{"compound": "bare Cu(111) slab", "system": "N atom (in C6H18N3Sn; bonded to 2 C and Sn; one of 2 alike) of reacted Sn(NMe2)4 (split into C6H18N3Sn (on Cu) and C2H6N (on Cu)), at a coverage of 0.67/nm²", "method": "r2SCAN ΔSCF on r2SCAN+rVV10 geometries", "remark": "not checked against measurements; other products may be lower", "core-level N 1s binding-energy shift (relative to N bonded to 2 C and Sn in gaseous Sn(NMe2)4, after adding the adsorbate-free surface's work function) [eV]": -1.05, "initial-state part of the N 1s shift (relative to N bonded to 2 C and Sn in gaseous Sn(NMe2)4, after adding the adsorbate-free surface's work function) [eV]": 0.80, "final-state (screening) part of the N 1s shift (relative to N bonded to 2 C and Sn in gaseous Sn(NMe2)4, after adding the adsorbate-free surface's work function) [eV]": -1.85}
{"compound": "bare α-quartz SiO2(0001), closed by siloxane bridges", "system": "N atom (in C3H8N; bonded to 2 C, and to 2 Si of the surface) of the adsorbed product of the step Hf(NEtMe)4 → Hf(NEtMe)3* + NEtMe*, coverage 0.70 per nm²", "method": "HSE06 ΔSCF on r2SCAN+rVV10 geometries", "remark": "not checked against measurements; the product may have lower forms", "core-level N 1s binding-energy shift (relative to N bonded to 2 C and Hf in gaseous Hf(NEtMe)4) [eV]": 3.57}
{"compound": "β-Si3N4(0001) termination carrying 6.0 NH2 + 6.0 NH per nm²", "system": "N atom (in a molecule with no bond to the surface; bonded to 2 H and C; accepting an H bond from N, donating 2 H bonds to N) of intact adsorbed (3-aminopropyl)triethoxysilane, at a coverage of 0.67/nm²", "method": "PBEsol ΔSCF on r2SCAN+rVV10 geometries", "remark": "not checked against measurements", "core-level N 1s binding-energy shift (relative to N bonded to 2 H and C in gaseous APTES) [eV]": -2.07}
{"compound": "Si3N4 on polar-face GaN", "system": "N atom (bonded to 3 Ga at 1.86 to 1.91 Å; 2.9 Å from the defect's centre; 1.0 Å into the GaN from the interface at the N face (000-1) of GaN) at an N vacancy (charge -1; 3.3 Å into the GaN from the interface at the N face (000-1) of GaN) in a stack", "method": "r2SCAN ΔSCF on HSE06 geometries", "remark": "atoms' shifts narrowly missed their lab check; one small model of the interface", "core-level N 1s binding-energy shift (relative to the mean line inside the GaN without the defect) [eV]": -1.34}
{"compound": "SiO2 on polar-face Al0.25Ga0.75N", "system": "N atom (bonded to 1 Al at 1.79 Å and 3 Ga at 1.88 to 2.24 Å; 2.2 Å from the defect's centre; 1.5 Å into the Al0.25Ga0.75N from the interface at the metal face (0001) of Al0.25Ga0.75N) at a Ga dangling bond (backed by three N) (charge -1; 0.2 Å into the Al0.25Ga0.75N from the interface at the metal face (0001) of Al0.25Ga0.75N) in a stack", "method": "r2SCAN ΔSCF on HSE06 geometries", "remark": "atoms' shifts narrowly missed their lab check; one small model of the interface", "core-level N 1s binding-energy shift (relative to the same atom without the defect) [eV]": -1.23}
{"compound": "amorphous InGaZnO4 with 6.9 OH per nm²", "system": "N atom (in C4H13N2OTi; bonded to 2 C and Ti) of the adsorbed product of the step O-Ti(NMe2)3* + H2O → O-Ti(NMe2)2(OH)* + HNMe2 (earlier: Ti(NMe2)4 binds at O-H and loses NMe2 as HNMe2), coverage 0.86 per nm²", "method": "HSE06 ΔSCF on r2SCAN+rVV10 geometries", "remark": "not checked against measurements; one small patch, and a learned potential made the glass; the surface is metastable, as it has a lower form; the product may have lower forms", "core-level N 1s binding-energy shift (relative to N bonded to 2 C and Ti in gaseous Ti(NMe2)4) [eV]": -0.11}
{"compound": "TiN(001)/m-ZrO2(010)/TiN(001) stack with 5.5 extra O atoms per nm²", "system": "N atom (bonded to 5 Ti at 1.97 to 2.37 Å; 3.1 Å from the defect's centre; in the electrode's outer plane) at O on N's site (in the electrode's outer plane) in a stack", "method": "r2SCAN ΔSCF", "remark": "atoms' shifts narrowly missed their lab check; one small model of the interface", "core-level N 1s binding-energy shift (relative to the same atom without the defect) [eV]": 0.08}
{"compound": "amorphous Al2O3 with a surface OH density of 7.2 nm⁻²", "system": "N atom (bonded to 2 C and Ta; one of 4 alike) of intact adsorbed Ta(NMe2)5, at a coverage of 0.45/nm²", "method": "PBEsol ΔSCF on r2SCAN+rVV10 geometries", "remark": "not checked against measurements; one small patch, and a learned potential made the glass; the surface is metastable, as it has a lower form; partly dissociated, with a bond stretched by over 18%; at best metastable, as a reacted form is lower; a bond of the surface opens", "core-level N 1s binding-energy shift (relative to N bonded to 2 C and Ta in gaseous Ta(NMe2)5, a mean over 5 such atoms) [eV]": -0.51}
{"compound": "clean (010) surface of β-Ga2O3", "system": "N atom (in C6H18HfN3; bonded to 2 C and Hf, and to Ga of the surface; one of 2 alike) of the adsorbed product of the step Hf(NMe2)4 → Hf(NMe2)3* + NMe2*, at a coverage of 0.73/nm²", "method": "PBEsol ΔSCF on r2SCAN+rVV10 geometries", "remark": "not checked against measurements; the surface is metastable, as it has a lower form; the product may have lower forms", "core-level N 1s binding-energy shift (relative to N bonded to 2 C and Hf in gaseous Hf(NMe2)4) [eV]": 1.67}
{"compound": "Si(111)–Si3N4 interface", "system": "N atom (bonded to 1 H at 1.02 Å and 2 Si at 1.71 to 1.76 Å; 2.9 Å from the defect's centre; 5.6 Å into the amorphous Si3N4 from the other interface) at an N vacancy (charge +1; 3.6 Å into the amorphous Si3N4 from the interface) in a stack", "method": "HSE06 ΔSCF", "remark": "atoms' shifts narrowly missed their lab check; one small model of the interface; atoms move off their sites", "core-level N 1s binding-energy shift (relative to the mean line inside the amorphous Si3N4 without the defect) [eV]": 1.75}
{"compound": "Ir(111)-(2×2)-O (θ = 1/4, fcc sites)", "system": "N atom (bonded to 2 C and Ta; N-C 1.45 to 1.46 Å, N-Ta 2.04 Å; one of 2 alike) of intact adsorbed Ta(NMe2)5, at a coverage of 0.98/nm²", "method": "RPBE ΔSCF on r2SCAN+rVV10 geometries", "remark": "not checked against measurements; at best metastable, as a reacted form is lower; the hole is probably overscreened in this small cell", "core-level N 1s binding-energy shift (relative to N bonded to 2 C and Ta in gaseous Ta(NMe2)5, which has several such atoms, after adding the adsorbate-free surface's work function) [eV]": 0.46}
{"compound": "hydroxylated m-HfO2(001) at a bridging OH coverage of 7.6 nm⁻²", "system": "N atom (in C8H25N4Sn; bonded to 2 C and Sn) of reacted Sn(NMe2)4 (turned into C8H25N4Sn (with H from the slab, on Hf and O)), at a coverage of 0.95/nm²", "method": "PBEsol ΔSCF on r2SCAN+rVV10 geometries", "remark": "not checked against measurements; other products may be lower", "core-level N 1s binding-energy shift (relative to N bonded to 2 C and Sn in gaseous Sn(NMe2)4) [eV]": -0.42}
{"compound": "wurtzite GaN", "space_group": "P63mc", "system": "Al on Ga's site next to Sn on Ga's site, charge +1, atom: N with 1 Al at 1.91 Å, 2 Ga at 1.98 Å and 1 Sn at 2.05 Å, 1.9 Å from the defect", "method": "HSE06 ΔSCF on r2SCAN geometries", "remark": "such values missed their lab check", "core-level N 1s binding-energy shift (relative to the perfect crystal) [eV]": 0.71}
{"compound": "bare Si(100), with buckled dimers (p(2×2))", "system": "N atom (bonded to 2 C and Ta; one of 3 alike) of intact adsorbed Ta(NMe2)5, coverage 0.85 per nm²", "method": "PBEsol ΔSCF on r2SCAN+rVV10 geometries", "remark": "not checked against measurements; partly dissociated, with a bond stretched by over 18%; at best metastable, as a reacted form is lower; less sure, as electrons probably drifted into a level that the hole pulls down", "core-level N 1s binding-energy shift (relative to N bonded to 2 C and Ta in gaseous Ta(NMe2)5, a mean over 5 such atoms) [eV]": 1.80}
{"compound": "bare Ru(0001) slab", "system": "N atom (bonded to 2 C and Ta) of intact adsorbed Ta(NtBu)(NEt2)3, at a coverage of 0.63/nm²", "method": "PBEsol ΔSCF on r2SCAN+rVV10 geometries", "remark": "not checked against measurements", "core-level N 1s binding-energy shift (relative to N bonded to 2 C and Ta in gaseous Ta(NtBu)(NEt2)3, after adding the adsorbate-free surface's work function) [eV]": 0.04}
{"compound": "Al2O3 on GaN(0001)", "system": "N atom (bonded to 3 Ga at 1.84 to 1.87 Å; 2.0 Å from the defect's centre; 4.2 Å into the GaN from the interface at the Ga face (0001) of GaN) at a Ga vacancy (charge +2; spin moment 1 μB; 3.4 Å into the GaN from the interface at the Ga face (0001) of GaN) in a stack", "method": "HSE06 ΔSCF", "remark": "atoms' shifts narrowly missed their lab check; one small model of the interface; the glass has partly ordered; the mean of any spin-split line; includes a wider rearrangement of the stack; atoms move off their sites; not converged with the cell's size", "core-level N 1s binding-energy shift (relative to the mean line inside the GaN without the defect) [eV]": -1.32}
{"compound": "AlN(10-10), with one F on each top Al and one H on each top N", "system": "N atom (bonded to 2 C and Hf, and to Al of the surface) of intact adsorbed Hf(NMe2)4, at a coverage of 1.08/nm²", "method": "PBEsol ΔSCF on r2SCAN+rVV10 geometries", "remark": "not checked against measurements", "core-level N 1s binding-energy shift (relative to N bonded to 2 C and Hf in gaseous Hf(NMe2)4) [eV]": 1.02}
{"compound": "4H-SiC", "space_group": "P6_3mc, no. 186", "system": "Ge-N pair (Ge_Si–N_C), 4H polytype, charge +1, on the Si site with 4 C at 1.89 to 1.90 Å and the C site with 4 Si at 1.88 to 1.90 Å, atom: N with 3 Si at 1.88 to 1.89 Å and 1 Ge at 2.03 Å, part of the defect", "method": "HSE06 ΔSCF on r2SCAN geometries", "remark": "such values missed their lab check", "core-level N 1s binding-energy shift (relative to N on C's site at charge +1) [eV]": -0.13}
{"compound": "bare monoclinic ZrO2(-111)", "system": "N atom (bonded to 2 H and N, and to Zr of the surface; donating an H bond to O) of intact adsorbed N2H4, coverage 0.75 per nm²", "method": "PBEsol ΔSCF on r2SCAN+rVV10 geometries", "remark": "not checked against measurements", "core-level N 1s binding-energy shift (relative to N bonded to 2 H and N in gaseous N2H4) [eV]": 0.25}
{"compound": "bare (101) surface of anatase TiO2", "system": "N atom (bonded to 2 C and Si) of intact adsorbed SiH3(NiPr2), at a coverage of 0.86/nm²", "method": "PBEsol ΔSCF on r2SCAN+rVV10 geometries", "remark": "not checked against measurements", "core-level N 1s binding-energy shift (relative to N bonded to 2 C and Si in gaseous SiH3(NiPr2)) [eV]": -0.19}
{"compound": "(100) surface of Si0.5Ge0.5 with each dimer capped by OH at silicon and H at germanium, the groups alternating sides along the row", "system": "N atom (in C8H25N4Zr; bonded to H, 2 C and Zr) of reacted Zr(NMe2)4 (turned into C8H25N4Zr (with H from the slab, on O)), at a coverage of 0.82/nm²", "method": "HSE06 ΔSCF on r2SCAN+rVV10 geometries", "remark": "not checked against measurements; one random arrangement of the alloy; other products may be lower", "core-level N 1s binding-energy shift (relative to N bonded to 2 C and Zr in gaseous Zr(NMe2)4) [eV]": 1.51}
{"compound": "Si3N4 on the polar faces of Al0.25Ga0.75N", "system": "N atom (bonded to 3 Ga at 1.84 to 1.85 Å; 0.0 Å from the defect's centre; 1.0 Å into the Al0.25Ga0.75N from the interface at the N face (000-1) of Al0.25Ga0.75N) at an N dangling bond (backed by three Ga) (charge -1; 1.0 Å into the Al0.25Ga0.75N from the interface at the N face (000-1) of Al0.25Ga0.75N) in a stack", "method": "PBEsol ΔSCF on HSE06 geometries", "remark": "atoms' shifts narrowly missed their lab check; one small model of the interface", "core-level N 1s binding-energy shift (relative to the same atom without the defect) [eV]": -2.22, "initial-state part of the N 1s shift (relative to the same atom without the defect) [eV]": -1.83, "final-state (screening) part of the N 1s shift (relative to the same atom without the defect) [eV]": -0.39}
{"compound": "Al0.25Ga0.75N coherently grown on (0001)-oriented GaN", "system": "N atom (bonded to 4 Ga at 1.93 to 1.97 Å; 3.2 Å from the defect's centre; 6.1 Å into the GaN from the interface at the N face (000-1) of GaN) at an N vacancy (charge +1; 6.2 Å into the GaN from the interface at the N face (000-1) of GaN) in a stack", "method": "PBEsol ΔSCF on HSE06 geometries", "remark": "atoms' shifts narrowly missed their lab check; one small model of the interface; the alloy is an ordered stand-in", "core-level N 1s binding-energy shift (relative to the same atom without the defect) [eV]": 0.36, "initial-state part of the N 1s shift (relative to the same atom without the defect) [eV]": 0.45, "final-state (screening) part of the N 1s shift (relative to the same atom without the defect) [eV]": -0.09}
{"compound": "clean NiSi(010) (Pnma setting, b the shortest axis)", "system": "N atom (bonded to 2 C and W, and to Si of the surface; one of 2 alike) of intact adsorbed W(NtBu)2(NMe2)2, at a coverage of 0.44/nm²", "method": "r2SCAN ΔSCF on r2SCAN+rVV10 geometries", "remark": "not checked against measurements; the thin slab distorts; the surface is metastable, as it has a lower form; partly dissociated, with a bond stretched by over 18%", "core-level N 1s binding-energy shift (relative to N bonded to 2 C and W in gaseous W(NtBu)2(NMe2)2, after adding the adsorbate-free surface's work function) [eV]": 0.57, "initial-state part of the N 1s shift (relative to N bonded to 2 C and W in gaseous W(NtBu)2(NMe2)2, after adding the adsorbate-free surface's work function) [eV]": 2.42, "final-state (screening) part of the N 1s shift (relative to N bonded to 2 C and W in gaseous W(NtBu)2(NMe2)2, after adding the adsorbate-free surface's work function) [eV]": -1.85}
{"compound": "clean C54-TiSi2(001)", "system": "N atom (bonded to C and W) of intact adsorbed W(NtBu)2(NMe2)2, at a coverage of 0.64/nm²", "method": "RPBE ΔSCF on r2SCAN+rVV10 geometries", "remark": "not checked against measurements; the thin slab distorts; the surface is metastable, as it has a lower form; partly dissociated, with a bond stretched by over 18%; a bond of the surface opens", "core-level N 1s binding-energy shift (relative to N bonded to C and W in gaseous W(NtBu)2(NMe2)2, after adding the adsorbate-free surface's work function) [eV]": -1.70}
{"compound": "h-BN", "space_group": "P6_3/mmc, no. 194", "system": "Mg-Mg pair (Mg_B–Mg_B), at the measured lattice, charge -2, atom: N with 2 B at 1.41 to 1.54 Å and 2 Mg at 1.95 to 2.00 Å, part of the defect", "method": "r2SCAN ΔSCF", "remark": "such values missed their lab check", "core-level N 1s binding-energy shift (relative to the perfect crystal) [eV]": -3.87, "initial-state part of the N 1s shift (relative to the perfect crystal) [eV]": -3.65, "final-state (screening) part of the N 1s shift (relative to the perfect crystal) [eV]": -0.22}
{"compound": "GaAs", "system": "N-Se pair (N_As–Se_As), charge +1, atom: N with 4 Ga at 2.03 to 2.09 Å, part of the defect", "method": "HSE06 ΔSCF on r2SCAN geometries", "remark": "such values missed their lab check; one k-point can split like atoms by about 0.3 eV", "core-level N 1s binding-energy shift (relative to N on As's site at charge 0) [eV]": 0.29}
{"compound": "bare W(110) slab", "system": "N atom (in C4H12N2Ti; bonded to 2 C and Ti) of the adsorbed product of the step Ti(NMe2)3* → Ti(NMe2)2* + NMe2* (earlier: Ti(NMe2)4 dissociates at its bond to NMe2), at a coverage of 0.88/nm²", "method": "RPBE ΔSCF on r2SCAN+rVV10 geometries", "remark": "not checked against measurements; the product may have lower forms; the hole is probably overscreened in this small cell", "core-level N 1s binding-energy shift (relative to N bonded to 2 C and Ti in gaseous Ti(NMe2)4, after adding the adsorbate-free surface's work function) [eV]": -0.32}
{"compound": "bare Pt(111) slab", "system": "N atom (bonded to 2 C and Hf, and to Pt of the surface; one of 2 alike) of intact adsorbed Hf(NMe2)4, at a coverage of 0.94/nm²", "method": "r2SCAN ΔSCF on r2SCAN+rVV10 geometries", "remark": "not checked against measurements", "core-level N 1s binding-energy shift (relative to N bonded to 2 C and Hf in gaseous Hf(NMe2)4, after adding the adsorbate-free surface's work function) [eV]": 0.76, "initial-state part of the N 1s shift (relative to N bonded to 2 C and Hf in gaseous Hf(NMe2)4, after adding the adsorbate-free surface's work function) [eV]": 3.46, "final-state (screening) part of the N 1s shift (relative to N bonded to 2 C and Hf in gaseous Hf(NMe2)4, after adding the adsorbate-free surface's work function) [eV]": -2.70}
{"compound": "SiO2 on the Si3N4 substrate", "system": "N atom (bonded to 2 Si at 1.62 to 1.65 Å with an angle of 132°; 3.8 Å from the defect's centre; 2.6 Å into the amorphous Si3N4 from the interface) at a Si dangling bond (backed by two N and one O) with As in place of the Si (charge -2; at the interface) in a stack", "method": "r2SCAN ΔSCF on HSE06 geometries", "remark": "atoms' shifts narrowly missed their lab check; one small model of the interface", "core-level N 1s binding-energy shift (relative to the mean line inside the amorphous Si3N4 without the defect) [eV]": -2.81}
{"compound": "bare Ta(110)", "system": "N atom (in C6H18N3Ti; bonded to 2 C and Ti) of the adsorbed product of the step Ti(NMe2)4 → Ti(NMe2)3* + NMe2*, coverage 0.81 per nm²", "method": "r2SCAN ΔSCF on r2SCAN+rVV10 geometries", "remark": "not checked against measurements; the product may have lower forms", "core-level N 1s binding-energy shift (relative to N bonded to 2 C and Ti in gaseous Ti(NMe2)4, after adding the adsorbate-free surface's work function) [eV]": 0.10, "initial-state part of the N 1s shift (relative to N bonded to 2 C and Ti in gaseous Ti(NMe2)4, after adding the adsorbate-free surface's work function) [eV]": 1.93, "final-state (screening) part of the N 1s shift (relative to N bonded to 2 C and Ti in gaseous Ti(NMe2)4, after adding the adsorbate-free surface's work function) [eV]": -1.83}
{"compound": "(111) surface of TiN with a full oxygen overlayer where the next nitrogen layer would lie and hydrogen on every third oxygen atom", "system": "N atom (in C12H35HfN4; bonded to H, 2 C and Hf; donating an H bond to O; one of 3 alike) of reacted Hf(NEtMe)4 (turned into C12H35HfN4 (with H3 from the slab, on O)), at a coverage of 0.62/nm²", "method": "RPBE ΔSCF on r2SCAN+rVV10 geometries", "remark": "not checked against measurements; an idealized termination; other products may be lower; the hole is probably overscreened in this small cell", "core-level N 1s binding-energy shift (relative to N bonded to 2 C and Hf in gaseous Hf(NEtMe)4, after adding the adsorbate-free surface's work function) [eV]": 1.51}